DFT results

## Cs₂Ca₂Be₃F₁₂ (P2₁3, #198)
r2SCAN shifted to the HSE06 gap results
direct absorption onset at α = 10 μm⁻¹: 10.46 eV
optical absorption coefficient for vertical transitions at a wavelength of 589 nm: 0.00 per μm
ideal PCE at 0.5 μm absorber thickness (direct transitions only): 0.0 %

## Ba₆ZrO₈ (Fm-3m, #225)
r2SCAN shifted to the HSE06 gap results
direct absorption onset at α = 10 μm⁻¹: 4.71 eV
optical absorption coefficient for vertical transitions at a wavelength of 589 nm: 0.00 per μm
ideal PCE at 0.5 μm absorber thickness (direct transitions only): 0.0 %

## NaTl2IrCl6 (Fm-3m)
r2SCAN+rVV10 shifted to the HSE06 gap results
direct absorption onset at α = 10 μm⁻¹: 5.16 eV
optical absorption coefficient for vertical transitions at a wavelength of 589 nm: 0.00 per μm
ideal PCE at 0.5 μm absorber thickness (direct transitions only): 1.0 %

## Rb₂PbPdF₆ (Fm-3m, #225)
r2SCAN shifted to the HSE06 gap results
direct absorption onset at α = 10 μm⁻¹: 3.40 eV
optical absorption coefficient for vertical transitions at a wavelength of 589 nm: 0.00 per μm
ideal PCE at 0.5 μm absorber thickness (direct transitions only): 2.7 %

## NaPdH₂F₈ (P-1, #2)
r2SCAN+rVV10 shifted to the HSE06 gap results
direct absorption onset at α = 10 μm⁻¹: 1.73 eV
ideal PCE at 0.5 μm absorber thickness (direct transitions only): 21.4 %

## Na₆O(PO₄)Br (F-43m, #216)
r2SCAN shifted to the HSE06 gap results
direct absorption onset at α = 10 μm⁻¹: 6.36 eV
optical absorption coefficient for vertical transitions at a wavelength of 589 nm: 0.00 per μm
ideal PCE at 0.5 μm absorber thickness (direct transitions only): 0.0 %

## Sc4O4Se3 (Amm2)
r2SCAN shifted to the HSE06 gap results
direct absorption onset at α = 10 μm⁻¹: 1.95 eV
ideal PCE at 0.5 μm absorber thickness (direct transitions only): 16.7 %

## Tb2O3 (Ia-3)
r2SCAN shifted to the HSE06 gap results
direct absorption onset at α = 10 μm⁻¹: 6.29 eV
optical absorption coefficient for vertical transitions at a wavelength of 589 nm: 0.00 per μm
ideal PCE at 0.5 μm absorber thickness (direct transitions only): 0.0 %